Q: What does harmonic transition-state theory on r2SCAN+rVV10//rev-vdW-DF2 give for scission of surface-bound CH2CN into surface-bound CH2 and CN on the Ni/Si termination of NiSi(111) (remark: the same calculation in rev-vdW-DF2 missed its lab check on barriers)?
A: The log10 k_f(200 °C) in s⁻¹ is -7.8, the log10 k_f(300 °C) in s⁻¹ is -4.2, the log10 k_f(400 °C) in s⁻¹ is -1.6 and the log10 k_b (s⁻¹ per site, unit coverages) at 300 °C is -1.8.